Ti3Ta3Ge4 (space group C2), neutral Ge-on-Ta antisite (6-fold site), 30-atom cell, from the pure elements | PET-OMat-S (machine-learned potential) | formation energy: 2.74 eV
monoclinic GaIr4Y4 (space group C2/m, monoclinic), neutral Ga-on-Ir antisite defect (10-fold site), 27-atom host supercell, chemical potentials taken from the elemental phases | r2SCAN+SOC (remark: doubtful: it includes the strain energy of another functional's geometry) | formation energy: 0.76 eV
tetragonal CdNa2GeO4 (space group I-4, tetragonal), neutral Ge-on-Cd antisite defect, 40-atom host supercell, chemical potentials taken from the elemental phases | MS1 (remark: doubtful: it includes the strain energy of another functional's geometry) | formation energy: 0.75 eV
orthorhombic Pd5RuGeSi2 (space group Amm2, orthorhombic), neutral Si vacancy, 36-atom host supercell, chemical potentials taken from the elemental phases | hybrid DFT (HSE06) (remark: doubtful: it includes the strain energy of another functional's geometry) | formation energy: 3.02 eV
ScPdAg (space group Cmcm), neutral Sc vacancy, 36-atom cell, from the pure elements | hybrid DFT (HSE06) (remark: doubtful: it includes the strain energy of another functional's geometry) | formation energy: 2.67 eV
monoclinic Sn2Si3C2Ge3 (space group C2, monoclinic), neutral Ge-on-C antisite defect, 30-atom host supercell, chemical potentials taken from the elemental phases | hybrid DFT (HSE06) (remark: doubtful: it includes the strain energy of another functional's geometry) | formation energy: -0.41 eV
trigonal Zn6CdMgO8 (space group P3m1, trigonal), neutral O vacancy (site 3 of 4), 32-atom host supercell, chemical potentials taken from the elemental phases | hybrid DFT (HSE06) (remark: doubtful: it includes the strain energy of another functional's geometry) | formation energy: 4.56 eV
tetragonal AlPd2ScSr (space group I-4m2, tetragonal), neutral O at an interstitial site, 25-atom host supercell, chemical potentials taken from the elemental phases | DFT (PBEsol) | formation energy: -3.69 eV
monoclinic In6PSb5 (space group Cm, monoclinic), neutral In vacancy (site 5 of 6), 36-atom host supercell, chemical potentials taken from the elemental phases | PET-OMat-S (machine-learned potential) | formation energy: 2.07 eV
trigonal La3P2S (space group P-3m1, trigonal), neutral P vacancy, 54-atom host supercell, chemical potentials taken from the elemental phases | DFT (PBEsol) | formation energy: 3.63 eV
MgCdZn4Te6 (space group Pmm2), neutral Te interstitial, 24-atom cell, from the pure elements | hybrid DFT (HSE06) (remark: doubtful: it includes the strain energy of another functional's geometry) | formation energy: 2.20 eV
monoclinic Pt2S2SeTe (space group P2/m, monoclinic), neutral S-on-Te antisite defect, 24-atom host supercell, chemical potentials taken from the elemental phases | PET-OMat-S (machine-learned potential) (remark: doubtful: it includes the strain energy of another functional's geometry) | formation energy: -0.16 eV
hexagonal W4TaN5 (space group P-6m2, hexagonal), neutral Ta vacancy, 40-atom host supercell, chemical potentials taken from the elemental phases | PET-OMAD-S (machine-learned potential) | formation energy: 0.19 eV
trigonal Ti2WC2Si (space group P3m1, trigonal), neutral H at an interstitial site, 48-atom host supercell, chemical potentials taken from the elemental phases | N12 (remark: doubtful: it includes the strain energy of another functional's geometry) | formation energy: 0.79 eV
HgZnTe2 (space group C222), neutral Te interstitial, 24-atom cell, from the pure elements | PET-OMAD-S (machine-learned potential) (remark: doubtful: the cell, or its vacuum, may be too small for this result) | formation energy: 1.81 eV
CrPt6Sb (space group P4/mmm), neutral Cr-on-Sb antisite, 32-atom cell, from the pure elements | hybrid DFT (HSE06) (remark: doubtful: it includes the strain energy of another functional's geometry) | formation energy: -0.12 eV
hexagonal CuNi3Co3 (space group P63/m, hexagonal), neutral Ni-on-Cu antisite defect, 28-atom host supercell, chemical potentials taken from the elemental phases | DFT (PBEsol) | formation energy: -0.42 eV
rhombohedral Ti2LaCaO6 (space group R32, rhombohedral), neutral Ca-on-La antisite defect, 40-atom host supercell, chemical potentials taken from the elemental phases | OFR2 (remark: doubtful: it includes the strain energy of another functional's geometry) | formation energy: 0.56 eV
orthorhombic Ga6InP7 (space group Imm2, orthorhombic), neutral Ga vacancy (site 3 of 3), 28-atom host supercell, chemical potentials taken from the elemental phases | BEEF-vdW (remark: doubtful: it includes the strain energy of another functional's geometry) | formation energy: 4.09 eV
tetragonal InPt6W (space group P4/mmm, tetragonal), neutral Pt-on-W antisite defect, 32-atom host supercell, chemical potentials taken from the elemental phases | r2SCAN+SOC (remark: doubtful: it includes the strain energy of another functional's geometry) | formation energy: 0.11 eV
CsCuSe (space group Cmcm), neutral Se vacancy, 36-atom cell, from the pure elements | hybrid DFT (HSE06) (remark: doubtful: it includes the strain energy of another functional's geometry) | formation energy: 3.61 eV
tetragonal YCa3 (space group P4/nmm, tetragonal), neutral Ca vacancy (site 1 of 3), 32-atom supercell, Ca-rich conditions | r2SCAN+SOC (remark: doubtful: it includes the strain energy of another functional's geometry) | formation energy: 1.32 eV
tetragonal Ru4Sc3Si (space group P4/mmm, tetragonal), neutral Ru-on-Si antisite defect, 32-atom host supercell, chemical potentials taken from the elemental phases | DFT (r2SCAN) | formation energy: 2.30 eV
tetragonal Mo2W4NbTa (space group P-4m2, tetragonal), neutral W vacancy (site 1 of 3), 32-atom host supercell, chemical potentials taken from the elemental phases | DFT (r2SCAN) | formation energy: 5.34 eV